{"compound": "SrAgNbO4", "space_group": "Pc", "method": "r2SCAN", "formation energy per atom [eV per atom]": -2.52}
{"compound": "CoAlO3", "space_group": "R32", "system": "spin-paired calculation", "method": "r2SCAN", "formation energy per atom [eV per atom]": -2.29}
{"compound": "V2Pd3", "space_group": "Immm", "method": "r2SCAN", "shear modulus μ [GPa]": 73, "E [GPa]": 190}
{"compound": "Al(AsF6)F2", "space_group": "C2/m", "method": "r2SCAN", "formation energy per atom [eV per atom]": -2.84}
{"compound": "Be2V(PO4)2", "space_group": "P21/c", "method": "r²SCAN+U", "shear modulus μ [GPa]": 72, "E [GPa]": 177}
{"compound": "As16O41", "space_group": "C2", "method": "HSE06", "calculated VBM–CBM gap [eV]": 3.07}
{"compound": "Li6Mn2O5F3", "space_group": "Cc", "method": "r²SCAN+U", "magnetic moment per atom [μB/atom]": 0.00}
{"compound": "V2ZnSn2", "space_group": "Cmce", "method": "r2SCAN", "V/N [Å³/atom]": 17.8}
{"compound": "FeAlGe2", "space_group": "P42/mnm", "method": "r2SCAN", "formation energy per atom [eV per atom]": 0.15}
{"compound": "ScZrVFe3", "space_group": "P63mc", "system": "double counting: fixed, bands: pbesol, kelvin: 600", "method": "PBEsol+DMFT at 600 K with a fixed double counting", "magnetic-ion share of the DMFT DOS at the gap edge where that share is smaller (0 if gapless or if a wide band sets the gap) [%]": 0.00}
{"compound": "Ga2SiS5", "space_group": "P21/c", "method": "r²SCAN+rVV10", "density [g/cm³]": 3.14, "E_compound − E_competing phases [meV per atom]": 19, "cohesive energy of the solid [eV per atom]": 4.06}
{"compound": "FeSiO4", "space_group": "Cmcm", "method": "r²SCAN+U", "magnetic moment per atom [μB/atom]": 0.67}
{"compound": "SrMg2Sb2", "space_group": "P-3m1", "system": "(01-11) surface", "method": "r2SCAN", "E_vac − E_VBM [eV]": 4.01}
{"compound": "WCoBe", "space_group": "Imma", "system": "(013) surface", "method": "r2SCAN", "work function [eV]": 4.56}
{"compound": "Fe2AlIrO6", "space_group": "Pnnm", "system": "transition: Néel", "method": "HSE06 fit to orders", "Curie–Weiss temperature ΘCW from a spin-model fit to HSE06 energies of magnetic orders [K]": -1750}
{"compound": "CrReF7", "space_group": "C2221", "method": "r²SCAN+U+rVV10", "V/N [Å³/atom]": 11.8}